Computed values

At the B3LYP-D4/C-PCM level, the first intermediate in the aqueous cleavage of the Si-Ge bond of SiH2(OH)-GeH3 (a cluster model of SiGe) by F⁻ with NH4⁺ (3 further explicit waters, etchant at 1 mol/L, its parts already together, associative path; at this point: adduct) shows a Si–Ge_LG distance (LG: leaving group) of 2.406 Å, a d(Si–F) of the new bond of 1.869 Å and an angle θ between the newly formed bond and the bond to the leaving group (LG) of 86 °.
According to B3LYP-D4/C-PCM, the first transition state in the aqueous oxidation of the Si-Ge bond of SiH2(OH)-GeH3 (a cluster model of SiGe) by peracetic acid with HF (3 further explicit waters, etchant at 1 mol/L, its parts already together, multistep oxidation; at this point: Si-F forms and 5 H transfers) has a Si–Ge_LG distance (LG: leaving group) of 2.404 Å, a modulus of the imaginary frequency ω_i of 686 1/cm, a length of the forming Si–F bond of 1.843 Å and an angle between the forming bond and the leaving-group bond of 90 °.
At the B3LYP-D4/C-PCM level, the 1st TS of Si-Ge scission in SiGe wet etching (etchant HF, water solvent, cluster model Si(OH)2F-GeH3) (3 further explicit waters, etchant at 1 mol/L, associative path; at this point: Si-F forms and 2 H transfers) shows a Si–Ge_LG distance (LG: leaving group) of 2.377 Å, a modulus of the imaginary frequency ω_i of 166 1/cm, a length of the forming Si–F bond of 2.271 Å and an angle between the forming bond and the leaving-group bond of 81 °.
According to B3LYP-D4/C-PCM, the third transition state (TS3) on the pathway in which OH⁻ attacks SiH(GeH3)(SiH3)-GeH3 (a cluster representing SiGe) in water and cleaves its Si–Ge bond (3 further explicit waters, etchant at 1 mol/L, associative path; at this point: H transfer) has a Si–Ge_LG distance (LG: leaving group) of 4.074 Å and a modulus of the imaginary frequency ω_i of 1353 1/cm.
At the B3LYP-D4/C-PCM level, the second transition state for Si–Ge bond cleavage by aqueous F⁻ in the SiGe cluster model Si(GeH3)(OH)2-GeH3 (6 further explicit waters, etchant at 1 mol/L, associative path; at this point: Si-Ge breaks) shows a Si–Ge_LG distance (LG: leaving group) of 3.006 Å and a modulus of the imaginary frequency ω_i of 94 1/cm.
At the B3LYP-D4/C-PCM level, the first intermediate in the aqueous cleavage of the Si-Ge bond of SiH(GeH3)2-GeH3 (a cluster model of SiGe) by F⁻ with NH4⁺ (3 further explicit waters, etchant at 1 mol/L, its parts already together, associative path; at this point: adduct) shows a Si–Ge_LG distance (LG: leaving group) of 2.395 Å, a d(Si–F) of the new bond of 1.859 Å and an angle θ between the newly formed bond and the bond to the leaving group (LG) of 91 °.
At the B3LYP-D4/C-PCM level, the transition state in the aqueous oxidation of the Si-Ge bond of SiH2(GeH3)-GeH3 (a cluster model of SiGe) by H2O2 (1 further explicit water, etchant at 1 mol/L, one-step oxidation; at this point: Si-O forms, Ge-O forms, Si-Ge breaks and O-O breaks) shows a Si–Ge_LG distance (LG: leaving group) of 2.398 Å, a modulus of the imaginary frequency ω_i of 86 1/cm, a length of the forming Si–O bond of 2.250 Å and an angle between the forming bond and the leaving-group bond of 78 °.